DFT results

formula, system, method, remark, ²H C_Q [MHz], quadrupolar asymmetry parameter η_Q
amorphous InGaZnO4 of low density (5.24 g/cm³), "H atom (of a hydroxyl; nearest O at 0.970 and 2.48 Å; its O has Zn at 1.97 Å (which has 4 O), Zn at 2.17 Å (4 O), In at 2.20 Å (5 O)) at interstitial H (charge +1; as a hydroxyl; nearest metals Zn at 2.4 Å, In at 2.6 Å, Zn at 2.6 Å, Zn at 2.8 Å and In at 2.9 Å)", r2SCAN, "such values missed their lab check, which had only other elements; a learned potential made the glass", 0.289, 0.04